Crystal	Space group	Case	Functional	Remark	Result
Ti3Ni2AgAl15	Cm	-	HSE	-	ΔEf -0.2 eV/atom
MnFePd4Al8	P2/m	-	AM05	doubtful: it includes the strain energy of another functional's geometry	MnPd2Al4–FePd2Al4 mixing energy (R-3m endmembers as reference) 2.317 meV/atom
Ag4Cu5	P-1	(001) facet, 17.5 Å film	r2SCAN+rVV10	-	electron work function 4.1 eV
Ir2Co	C2/m	(100) facet, 9.3 Å film	r²SCAN	-	avg. NN distance rNN 2.530 Å; distance between the top and bottom atomic planes of the slab 8.041 Å; separation of the closest pair of atoms 2.504 Å
Fe3Al	Fm-3m	Nb_Fe (next to 4 Al and 4 Fe), 1 in 24	MACE-MPA-0 (machine-learned potential)	-	substitution energy E_sub 0.8 eV
LiVN2	I-42d	Sn_V, 1 in 10	HSE	-	total spin moment per cell 1 μB; highest spin moment of any atom 0.104 μB
Hf2VC3	P-3m1	(10-10) facet, 5.5 Å film	v2-sregTM	-	calculated band-gap energy 0.0 eV
Hf2Ti3N4	P-3m1	-	r²SCAN	-	density of states N(E) averaged over approximately EF ± 0.4 eV 0.440 states/eV per atom